lanthanum cobalt telluride La₅Co₃Te₄ (R3̄m, No. 166) by r²SCAN → magnetic moment 0.21 μB/atom
intermetallic TaNiOs₂ (C2/m, No. 12) by r²SCAN → magnetic moment 0.00 μB/atom
thallium scandium indium selenide Tl₂ScInSe₄ (P2/m, No. 10) by r2SCAN+rVV10 → magnetic moment 0.00 μB/atom
Ca(OH)Cl (P6₃mc, No. 186) by optB86b-vdW → magnetic moment 0.00 μB/atom
BaAl₂Se₂S₂ (F222, No. 22) by HSE → magnetic moment 0.00 μB/atom
Lu(OH)2Cl (P21/m) by r2SCAN+rVV10 → magnetic moment 0.00 μB/atom
HfClF₃ (Pnma, No. 62) by r²SCAN → magnetic moment 0.00 μB/atom
copper aluminum chloride CuAl₂Cl₈ (P2₁/c, No. 14) by r2SCAN+rVV10 (remark: the magnetic order is undecided) → magnetic moment 0.09 μB/atom
cadmium manganese selenide Cd₄MnSe₅ (I4̄, No. 82) by r2SCAN+rVV10 → magnetic moment 0.00 μB/atom
KPt2ScS6 (C2/m) by r²SCAN → magnetic moment 0.00 μB/atom
intermetallic Cs₅AuBi₂ (I4/mcm, No. 140) by r2SCAN+rVV10 → magnetic moment 0.00 μB/atom
SrIrGe₂As (I4mm, No. 107) by r²SCAN → magnetic moment 0.00 μB/atom
cadmium iodide CdI₂ (P4₂/nmc, No. 137) by GGA-PBE → magnetic moment 0.00 μB/atom
Sr₂SCl₂ (P6₃mc, No. 186) by r²SCAN → magnetic moment 0.00 μB/atom
RbKMnAl₄O₉ (Cmcm, No. 63) by r2SCAN+U → magnetic moment 0.00 μB/atom
intermetallic NdAuSn (F4̄3m, No. 216) by GGA-PBE (remark: 4f moments left out) → magnetic moment 0.00 μB/atom
TaNbO₂N₂ (Pc, No. 7) by r2SCANh → magnetic moment 0.00 μB/atom
CrVO(PO₄) (C2/c, No. 15) by GGA-PBE → magnetic moment 0.00 μB/atom
Ta5Pd4Si4 (I4/m) by GGA-PBE → magnetic moment 0.00 μB/atom
scandium beryllium germanide Sc₄Be₃Ge₄ (P3m1, No. 156) by r²SCAN → magnetic moment 0.00 μB/atom
intermetallic WNiBe (Pnma, No. 62) by r²SCAN → magnetic moment 0.00 μB/atom
CsTaS3 (P63/mmc) by HSE → magnetic moment 0.00 μB/atom
chalcopyrite-type CuPN₂ by HSE → magnetic moment 0.00 μB/atom
silver ruthenium osmium oxide Ag₂RuOsO₆ (Imma, No. 74) by r²SCAN → magnetic moment 0.01 μB/atom